Calculated properties

Formula; System; Functional; Result
F–Ca pair (neutral atoms, isolated); energetically most favorable electronic state identified; scalar-relativistic r2SCAN; "energy gap between the two lowest electronic configurations found at 0.125 Å 0.53 eV; energy gap between the two lowest electronic configurations found at 0.15 Å 0.90 eV; energy gap between the two lowest electronic configurations found at 0.2 Å 0.88 eV; energy gap between the two lowest electronic configurations found at 0.25 Å 0.90 eV; energy gap between the two lowest electronic configurations found at 0.4 Å 0.45 eV; energy gap between the two lowest electronic configurations found at 0.6 Å 0.28 eV"
Li–Cd pair (neutral atoms, isolated); energetically most favorable electronic state identified; scalar-relativistic r2SCAN; "energy gap between the two lowest electronic configurations found at 0.125 Å 0.90 eV; energy gap between the two lowest electronic configurations found at 0.15 Å 0.87 eV; energy gap between the two lowest electronic configurations found at 0.2 Å 0.70 eV; energy gap between the two lowest electronic configurations found at 0.25 Å 0.05 eV; energy gap between the two lowest electronic configurations found at 0.3 Å 0.60 eV; energy gap between the two lowest electronic configurations found at 0.35 Å 0.69 eV"
S–Rh pair (neutral atoms, isolated); energetically most favorable electronic state identified; scalar-relativistic r2SCAN; energy gap between the two lowest electronic configurations found at 2 Å 0.21 eV
an isolated pair of neutral Sr and Zr atoms; lowest electronic state found; scalar-relativistic r2SCAN; "energy gap between the two lowest electronic configurations found at 0.3 Å 0.06 eV; energy gap between the two lowest electronic configurations found at 0.5 Å 0.56 eV; energy gap between the two lowest electronic configurations found at 0.6 Å 0.69 eV; energy gap between the two lowest electronic configurations found at 0.7 Å 0.59 eV; energy gap between the two lowest electronic configurations found at 0.8 Å 0.04 eV; energy gap between the two lowest electronic configurations found at 0.9 Å 0.14 eV"
Al–Ni pair (neutral atoms, isolated); energetically most favorable electronic state identified; scalar-relativistic r2SCAN; "energy gap between the two lowest electronic configurations found at 0.6 Å 0.96 eV; energy gap between the two lowest electronic configurations found at 0.8 Å 0.94 eV; energy gap between the two lowest electronic configurations found at 0.9 Å 0.12 eV; energy gap between the two lowest electronic configurations found at 1 Å 0.09 eV; energy gap between the two lowest electronic configurations found at 1.1 Å 0.23 eV; energy gap between the two lowest electronic configurations found at 1.2 Å 0.55 eV"
I–Os pair (neutral atoms, isolated); energetically most favorable electronic state identified; scalar-relativistic r2SCAN; "energy gap between the two lowest electronic configurations found at 1.5 Å 0.35 eV; energy gap between the two lowest electronic configurations found at 1.6 Å 0.17 eV; energy gap between the two lowest electronic configurations found at 1.8 Å 0.52 eV; energy gap between the two lowest electronic configurations found at 2 Å 0.59 eV; energy gap between the two lowest electronic configurations found at 2.2 Å 0.40 eV; energy gap between the two lowest electronic configurations found at 2.4 Å 0.20 eV"
Li–Cs pair (neutral atoms, isolated); energetically most favorable electronic state identified; scalar-relativistic r2SCAN; "energy gap between the two lowest electronic configurations found at 1.6 Å 0.12 eV; energy gap between the two lowest electronic configurations found at 1.8 Å 0.13 eV; energy gap between the two lowest electronic configurations found at 2 Å 0.08 eV; energy gap between the two lowest electronic configurations found at 2.2 Å 0.01 eV; energy gap between the two lowest electronic configurations found at 2.4 Å 0.15 eV; energy gap between the two lowest electronic configurations found at 2.6 Å 0.31 eV"
an isolated pair of neutral Re atoms; lowest electronic state found; scalar-relativistic r2SCAN; "energy gap between the two lowest electronic configurations found at 0.45 Å 0.35 eV; energy gap between the two lowest electronic configurations found at 0.5 Å 0.67 eV; energy gap between the two lowest electronic configurations found at 0.6 Å 0.16 eV; energy gap between the two lowest electronic configurations found at 0.7 Å 0.81 eV; energy gap between the two lowest electronic configurations found at 0.8 Å 0.71 eV; energy gap between the two lowest electronic configurations found at 0.9 Å 0.17 eV"
I–W pair (neutral atoms, isolated); energetically most favorable electronic state identified; scalar-relativistic r2SCAN; "energy gap between the two lowest electronic configurations found at 0.45 Å 0.75 eV; energy gap between the two lowest electronic configurations found at 0.5 Å 0.85 eV; energy gap between the two lowest electronic configurations found at 0.7 Å 0.80 eV; energy gap between the two lowest electronic configurations found at 0.9 Å 0.45 eV; energy gap between the two lowest electronic configurations found at 1 Å 0.46 eV; energy gap between the two lowest electronic configurations found at 1.1 Å 0.91 eV"
O–Na pair (neutral atoms, isolated); energetically most favorable electronic state identified; scalar-relativistic r2SCAN; "energy gap between the two lowest electronic configurations found at 0.07 Å 0.90 eV; energy gap between the two lowest electronic configurations found at 0.2 Å 0.62 eV; energy gap between the two lowest electronic configurations found at 0.25 Å 0.57 eV; energy gap between the two lowest electronic configurations found at 0.3 Å 0.25 eV; energy gap between the two lowest electronic configurations found at 0.35 Å 0.12 eV; energy gap between the two lowest electronic configurations found at 0.4 Å 0.11 eV"
Zn–Rh pair (neutral atoms, isolated); energetically most favorable electronic state identified; scalar-relativistic r2SCAN; energy gap between the two lowest electronic configurations found at 2.2 Å 0.38 eV
an isolated pair of neutral Ti and Y atoms; lowest electronic state found; scalar-relativistic r2SCAN; "energy gap between the two lowest electronic configurations found at 0.25 Å 0.08 eV; energy gap between the two lowest electronic configurations found at 0.3 Å 0.01 eV; energy gap between the two lowest electronic configurations found at 0.35 Å 0.18 eV; energy gap between the two lowest electronic configurations found at 0.4 Å 0.84 eV; energy gap between the two lowest electronic configurations found at 0.45 Å 0.92 eV; energy gap between the two lowest electronic configurations found at 0.5 Å 0.14 eV"
an isolated pair of neutral Cd and Bi atoms; lowest electronic state found; scalar-relativistic r2SCAN; "energy gap between the two lowest electronic configurations found at 0.4 Å 0.69 eV; energy gap between the two lowest electronic configurations found at 0.45 Å 0.38 eV; energy gap between the two lowest electronic configurations found at 0.6 Å 0.45 eV; energy gap between the two lowest electronic configurations found at 0.7 Å 0.60 eV; energy gap between the two lowest electronic configurations found at 0.8 Å 0.06 eV; energy gap between the two lowest electronic configurations found at 0.9 Å 0.74 eV"
an isolated pair of neutral As and Bi atoms; lowest electronic state found; scalar-relativistic r2SCAN; energy gap between the two lowest electronic configurations found at 0.9 Å 0.86 eV
an isolated pair of neutral Ag and Ba atoms; lowest electronic state found; scalar-relativistic r2SCAN; energy gap between the two lowest electronic configurations found at 2.6 Å 0.54 eV